Simulation summary

Crystal	Space group	System	Functional	Remark	Result
cubic Zr4C3N	Pm-3m	-	DFT (r2SCAN)	-	net spin moment 0.00 Bohr magnetons per atom
monoclinic CsV4O8	Cm	-	DFT (r2SCAN)	-	V/N 15.9 A^3/atom
monoclinic Na3Mg4CdOF11	Pm	-	DD-r²SCANH with spin-orbit coupling	-	DD-r²SCANH E_g(min. direct) − E_g(fundamental) 0.01 eV
tetragonal Mn13Si3	P4mm	-	DFT (r2SCAN)	-	V/N 12.5 A^3/atom
monoclinic LiCa4LaMg2S8	C2/m	-	DFT (r2SCAN)	-	V/N 21.7 A^3/atom
monoclinic Tl2OsO5	P21/c	-	hybrid DFT (HSE06)	-	theoretical direct band gap 1.69 eV
rhombohedral CoMn2Ti3(PO4)6	R3	-	r²SCAN+U	-	G 58 GPa; tensile modulus 151 GPa
Zr3Ni4Sn3	I-4m2	(116) surface, no spin	DFT (r2SCAN)	-	WF 4.11 eV
half-Heusler MgNiSb	F-43m	-	DFT (r2SCAN)	-	density ρ 6.19 g/cm^3; E_compound − E_competing phases -50 meV per atom; cohesive energy of the solid 3.41 eV atom⁻¹; electronic DOS g(E_F) 0.48 per eV per atom
rhombohedral CdIn4As4S	R3m	-	hybrid DFT (HSE06)	-	theoretical bandgap 0.48 eV
monoclinic TaMoB2	P21/m	-	DFT (r2SCAN)	-	net spin moment 0.00 Bohr magnetons per atom
orthorhombic ordered Ga0.25Al0.75Sb0.75As0.25 (210)	Pmn21	-	r²SCAN+rVV10	-	surface energy γ 0.69 J/m²
palmierite-type Ba3Nb2O8	R-3m	-	DFT (PBEsol)	-	ΔH_f -2.96 eV atom⁻¹
tetragonal LiReO2F4 (113)	P-421m	-	r²SCAN+rVV10	-	surface energy γ 0.25 J/m²
NiAlO(AsO4)	C2/c	-	r²SCAN+U	the magnetic order is undecided	net spin moment 0.00 Bohr magnetons per atom
L10 PtCd (201)	-	-	DFT (r2SCAN)	-	surface energy γ 1.31 J/m²